r²SCAN+rVV10 run on cubic CoNb3C4 (space group Pm-3m, #221) (remark: doubtful: it includes the strain energy of another functional's geometry) finished: enthalpy of mixing ΔH_mix from the Fm-3m end members NbC and CoC = 67.90 meV atom⁻¹